Compound; Space group; Case; observed; Method; Remark; Result
Cu₂FeSnSe₄ (CFTSe); Fmm2, #42; -0.8% biaxial strain in the (100) plane; unstrained Cu2FeSnSe4 (tetragonal, I-42m): density 5.59 g/cm³ (calculated from X-ray cell); PBE; -; "a-axis lattice constant 8.204 Å; cell parameter along the b axis 8.090 Å; length of lattice vector c 11.26 Å; density ρ 5.489 g/cm³; average nearest-neighbour interatomic distance 2.442 Å; distance from selenium to the closest atom in its first coordination shell 2.405 Å"
InGaSeTe; -; sheet, +2.4% biaxial strain in its plane; -; LDA; doubtful; E_vac − E_VBM 5.39 eV
scandium manganese oxide ScMn₂O₅; Cmcm, #63; -; -; PBE+U; -; net magnetic moment μ 0.88 μB per atom
wurtzite magnesium telluride; -; -4.5% biaxial strain in the (0001) plane; unstrained MgTe (β, wurtzite, P63mc): band gap 3.49 eV (direct); HSE06@PBE; -; computed direct gap E_g,dir 3.118 eV
aluminum gallium oxide AlGa₃O₆; Cm, #8; -1% uniaxial strain along [001]; -; PET-MAD-S 1.6 (machine-learned potential); -; "strain energy E_s 0.914 meV/atom; uniaxial stress (tension positive) -2.811 GPa"
intermetallic Fe₂PtNi₅; Cmmm, #65; -; -; PBE; -; net magnetic moment μ 1.18 μB per atom
La2CoNi; R3m; at 4 GPa; -; PBE; -; computed energy band gap 0.00 eV
hafnium titanium nitride Hf₃TiN₄; P2₁/m, #11; +1.2% biaxial strain in the (100) plane; -; PBEsol; -; "N(E) within ~0.4 eV of E_F 0.329 states/eV per atom; strain energy E_s 5.162 meV/atom; mean in-plane stress σ_∥ (positive = tensile) 6.375 GPa"